Computed values

When orthorhombic ordered Ta₀.₅Nb₀.₅B (Amm2) is calculated with DFT-r2SCAN, the R(450 nm) is 43 %, the R(550 nm) is 53 %, the R(633 nm) is 56 % and the R(650 nm) is 56 %.

We ran DFT-r2SCAN on tetragonal Sn₄MoTi (I4/mcm) and found that its R(450 nm) is 48 %, its R(550 nm) is 48 %, its R(633 nm) is 51 % and its R(650 nm) is 51 %.

When rhombohedral AlAg₂PdY₄ (R-3m) is calculated with DFT-r2SCAN, the R(450 nm) is 43 %, the R(550 nm) is 42 %, the R(633 nm) is 48 % and the R(650 nm) is 49 %.

When tetragonal BiPd₂Y₂ (P4/mbm) is calculated with DFT-r2SCAN, the R(450 nm) is 52 %, the R(550 nm) is 51 %, the R(633 nm) is 52 % and the R(650 nm) is 52 %.

We ran DFT-r2SCAN on tetragonal ZnAuAg₂Mg₂Sc₂ (P-4m2) and found that its R(450 nm) is 39 %, its R(550 nm) is 47 %, its R(633 nm) is 57 % and its R(650 nm) is 60 %.

When hexagonal In₃Hg₂AuLi₃ (P-62m) is calculated with DFT-r2SCAN, the R(450 nm) is 68 %, the R(550 nm) is 67 %, the R(633 nm) is 62 % and the R(650 nm) is 63 %.

When Y4Ni2Ag5 (P2/m) is calculated with DFT-r2SCAN, the R(450 nm) is 50 %, the R(550 nm) is 57 %, the R(633 nm) is 59 % and the R(650 nm) is 60 %.

We ran DFT-r2SCAN on monoclinic RhNi₂Mg₈ (C2/m) and found that its R(450 nm) is 65 %, its R(550 nm) is 56 %, its R(633 nm) is 56 % and its R(650 nm) is 57 %.

When monoclinic Sn₃Pd₂Ca₂ (C2/m) is calculated with DFT-r2SCAN, the R(450 nm) is 52 %, the R(550 nm) is 54 %, the R(633 nm) is 56 % and the R(650 nm) is 56 %.

When orthorhombic Ga₄LaSr (Immm) is calculated with DFT-r2SCAN, the R(450 nm) is 47 %, the R(550 nm) is 40 %, the R(633 nm) is 45 % and the R(650 nm) is 47 %.

We ran DFT-r2SCAN on La2Zn2Al3 (C2/m) and found that its R(450 nm) is 62 %, its R(550 nm) is 60 %, its R(633 nm) is 59 % and its R(650 nm) is 59 %.

We ran DFT-r2SCAN on TiNb2Si2 (P4/mbm) and found that its R(450 nm) is 46 %, its R(550 nm) is 49 %, its R(633 nm) is 56 % and its R(650 nm) is 57 %.

We ran DFT-r2SCAN on Zn3Ga2Al3 (Immm) and found that its R(450 nm) is 89 %, its R(550 nm) is 88 %, its R(633 nm) is 84 % and its R(650 nm) is 84 %.

We ran DFT-r2SCAN on monoclinic Ga₂Ni₄La₂Ba (C2/m) and found that its R(450 nm) is 52 %, its R(550 nm) is 51 %, its R(633 nm) is 54 % and its R(650 nm) is 55 %.

When tetragonal GaRu₂Ge (P4/mmm) is calculated with DFT-r2SCAN, the R(450 nm) is 54 %, the R(550 nm) is 44 %, the R(633 nm) is 37 % and the R(650 nm) is 35 %.

We ran DFT-r2SCAN on cubic Al₂Ni₆Ho₃ (Im-3m) and found that its R(450 nm) is 52 %, its R(550 nm) is 65 %, its R(633 nm) is 69 % and its R(650 nm) is 67 %.

When B2 AgMg is calculated with DFT-r2SCAN, the R(450 nm) is 83 %, the R(550 nm) is 77 %, the R(633 nm) is 63 % and the R(650 nm) is 64 %.

When Ti12Nb6Ir (R-3) is calculated with DFT-r2SCAN, the R(450 nm) is 60 %, the R(550 nm) is 62 %, the R(633 nm) is 64 % and the R(650 nm) is 65 %.

We ran DFT-r2SCAN on orthorhombic AuBa₂GeSi₂ (Fmmm) and found that its R(450 nm) is 40 %, its R(550 nm) is 42 %, its R(633 nm) is 42 % and its R(650 nm) is 42 %.

We ran DFT-r2SCAN on Na4CdTl3 (P-4m2) and found that its R(450 nm) is 66 %, its R(550 nm) is 68 %, its R(633 nm) is 67 % and its R(650 nm) is 67 %.

We ran DFT-r2SCAN on TiPd15Sn4 (P4/mmm) and found that its R(450 nm) is 61 %, its R(550 nm) is 67 %, its R(633 nm) is 67 % and its R(650 nm) is 67 %.

When CaAuBi (R3m) is calculated with r2SCAN+rVV10, the R(450 nm) is 47 %, the R(550 nm) is 47 %, the R(633 nm) is 46 % and the R(650 nm) is 47 %.

We ran DFT-r2SCAN on Rh3Zn2Ga (P-3m1) and found that its R(450 nm) is 50 %, its R(550 nm) is 49 %, its R(633 nm) is 48 % and its R(650 nm) is 49 %.

When tetragonal Y₅Si₂B₈ (P4/mbm) is calculated with DFT-r2SCAN, the R(450 nm) is 39 %, the R(550 nm) is 43 %, the R(633 nm) is 45 % and the R(650 nm) is 44 %.